DFT results

Task: estimate the r²SCAN+rVV10 result for the reaction C3H9OSi* + H* → C3H10OSi at a full inhibitor layer of (dimethylamino)trimethylsilane (bound by SiMe3(NMe2) + H* → SiC3H9* + C2H7N; 3.4 per nm²) on amorphous InGaZnO4 surface bearing 6.9 OH groups per nm² (1.16 nm² cell) (remark: one patch of a glass that a learned potential made; the saddle may be that of another motion; the slab has a lower form).
Answer: Bader atomic charge of the In atom taking part in the reaction, at the transition state 1.95 e, Bader atomic charge of the Ga atom taking part in the reaction, at the transition state 1.91 e and Bader atomic charge of the H atom taking part in the reaction, at the transition state 0.60 e